First-principles data

formula  space group  theory  formation energy [eV per atom]
tetragonal Fe2CoPtNi2  P4mm  PBEsol  -0.01